Calculated properties

| formula | space group | method | result |
|---|---|---|---|
| Ge$_3$As$_2$Te$_6$ | R$\bar{3}$m | the study of doping limits (r²SCAN+rVV10, against HSE06's band edges) | n-type pinning energy below the CBM 0.66 eV; p-type doping limit relative to the valence band maximum -0.11 eV |
| Sr$_3$PbO$_4$ | Fmm2 | the study of doping limits (r²SCAN, against HSE06's band edges) | n-type pinning energy below the CBM 1.96 eV |
| Bi$_{25}$VO$_{40}$ | C2 | the study of doping limits (r²SCAN, against HSE06's band edges) | n-type pinning energy below the CBM 0.73 eV; p-type doping limit relative to the valence band maximum 1.37 eV |
| zinc-blende GaP | F-43m | the study of doping limits (r²SCAN, against HSE06's band edges) | n-type pinning energy below the CBM -0.14 eV; p-type doping limit relative to the valence band maximum -0.85 eV |